Simulation summary

formula & functional & result \\
\hline
I41/amd BaCu2O2(100) on Ibam SiSe2(100) & r2SCAN+rVV10 with HSE06 band edges & valence band offset (BaCu$_{2}$O$_{2}$ relative to SiSe$_{2}$) 1.59 eV; conduction band offset (BaCu$_{2}$O$_{2}$ relative to SiSe$_{2}$) 1.51 eV \\
hexagonal LiO(10-10)/cubic AlAs(110) & r2SCAN+rVV10 with HSE06 band edges & valence band offset (LiO relative to AlAs) 0.39 eV; conduction band offset (LiO relative to AlAs) 2.77 eV \\